Calculations on baddeleyite-type NbNO (space group P21/c) with PBEsol yield an enthalpy of formation of -1.92 eV atom⁻¹. With PET-OMat-S (machine-learned potential), we obtain for a neutral silicon-site vacancy (V_Si) in cubic Mg2Si (supercell size: 24 atoms, chemical potential limit: Mg-rich) an energy of formation of 1.34 eV. With LDA, we obtain for the (10-10) surface of CrGeTe2 (space group P-3m1) (7.2 Å film) a calculated band gap of 0.00 eV. With PBEsol, we obtain for a neutral gallium-site vacancy (V_Ga) in CuGaS2 (space group R-3m) (simulation box of 28 atoms) an electronic DOS in a window of about ±0.4 eV centered on the Fermi energy of 0.433 states/eV per atom. Calculations on PdNiGe2(010) surface (space group Pmc21) (t_film = 12.0 Å) with PBEsol yield an electronic DOS in a window of about ±0.2 eV centered on the Fermi energy of 0.457 states/eV per atom. Calculations on the (001) surface of zabuyelite (Li2CO3) (space group C2/c) (11.5 Å film) with PET-OMat-S (machine-learned potential) yield a surface energy σ of 0.17 J m⁻². With PBEsol, we obtain for TaW3C4 (space group Pm-3m) a volume of 10.4 Å³ per atom. With PBE, we obtain for a (101) film of Hg (about 12 Å thick) (remark: doubtful) a calculated band gap of 0.00 eV. Calculations on ScInAlN3 (space group P-3m1) with HSE06 yield a calculated largest energy gap near the Fermi level of 2.873 eV and a calculated electronic gap between occupied and empty levels of 2.873 eV. Calculations on LuInTa2O8 (space group P2) with PBEsol yield a mean high-frequency relative permittivity of 4.836 and an orientationally averaged refractive index in the long-wavelength limit of 2.199. With PET-OMat-S (machine-learned potential), we obtain for CdHgZn3S5 (space group R3m) an enthalpy of formation of -0.61 eV atom⁻¹. With PBEsol, we obtain for NaCu4SO3 (space group P3m1) an electronic DOS in a window of about ±0.4 eV centered on the Fermi energy of 0.358 states/eV per atom. With LDA, we obtain for the (101) surface of PtCuAl4 (space group P4/mmm) (10.1 Å film) an electronic DOS in a window of about ±0.2 eV centered on the Fermi energy of 0.402 states/eV per atom. Calculations on PtPdGe2(010) surface (space group P21/m) (t_film = 7.3 Å) with PET-OMat-S (machine-learned potential) yield a surface energy σ of 0.99 J m⁻². Calculations on Hf3SnZr4S16 (space group C2/m) with rev-vdW-DF2 yield an effective mass of electrons of 0.52 m_e. With PBE, we obtain for CoNiB2(010) surface (space group Pmc21) (t_film = 11.7 Å) an E_vac − E_F of 4.99 eV.